a silver tantalate(11-20) slab [R-3c, rhombohedral] (8.2 Å thick film) was studied in DFT-LDA, where its E_vac − E_CBM equals 4.5 eV.
Within optB88-vdW, the (11-20) surface of PbSnSSe [R3m] (6.4 Å film) is found to have an E_vac − E_CBM of 4.2 eV.
Within GGA-PBEsol, a B3Al2As5(100) slab [C2, monoclinic] (16.5 Å thick film) is found to have an E_vac − E_CBM of 3.7 eV.
Sulfur at the selenium position (SSe) in a sheet of HfZr2Se6 (1 out of 24) was studied in GGA-PBEsol, where its E_vac − E_CBM equals 5.2 eV.
Within DFT-LDA, a 2D sheet of W3MoS8 [Cm, monoclinic] (1 ML) is found to have an E_vac − E_CBM of 4.2 eV.
A (001) thin film of lead(II) selenide (approximately 9 Å thick, with Mg on the outermost Pb sites) was studied in GGA-PBEsol, where its E_vac − E_CBM equals 4.8 eV.
a CuPt-ordered Ga2PAs(11-20) slab [R3m, rhombohedral] (6.0 Å thick film) was studied in GGA-PBE, where its E_vac − E_CBM equals 4.8 eV.
Within r2SCAN+rVV10, a 2D sheet of Sb2SSeTe [R3m, rhombohedral] (1 ML) (remark: doubtful) is found to have an E_vac − E_CBM of 4.8 eV.